DFT results

Cs2TlRhCl6 (Fm-3m) by HSE06 => cell volume per atom 31.1 Å³ per atom
Fe₈S₄TeSe₃ (#107), +3.6% uniaxial deformation along [100] by r²SCAN+D3(BJ) => lattice constant c 10.52 angstrom, density 5.568 g/cm³, average nearest-neighbour interatomic distance 2.178 angstrom, shortest bond length from Fe to its first coordination sphere 2.115 angstrom, longest Fe bond length in the first coordination shell 2.619 angstrom, mean ε_trans -1.423 %
PtNi (#59) by WC => net magnetic moment μ 0.50 μB per atom [expt.: PtNi (disordered, Fm-3m): saturation moment per atom 0.25 μB (disordered, vibrating sample magnetometer)]
Nb₄Al₃ (#139), ε_biax = +3% in the (001) plane by PET-OMat-S (machine-learned potential) => cell volume per atom 18.3 Å³ per atom
Zr2V2PtSe10 (P3m1), on the lattice of Zr2Sn2PtSe10 by rev-vdW-DF2 => density of states within about 0.4 eV of the Fermi energy 0.509 states/eV per atom, degree of spin polarisation around EF 68.09 %, max. atomic spin moment ms 1.470 Bohr magnetons
ZrN (#189) by HSE06 => computed band-gap energy 0.00 eV [expt.: ZrN (phase not stated): band gap 0 eV (metallic, no gap)]
cooperite (PtS), ε_biax = +1.5% in the (001) plane by LDA => computed band-gap energy 0.37 eV [expt.: unstrained PtS (P42/mmc): optical gap 0.8 eV (300 K, direct)]
Na₆CrFeSi₂C₂O₁₄ (#6), +0.75% [010]/[100] shear strain by HSE06 (remark: not the ground state) => computed band-gap energy 3.67 eV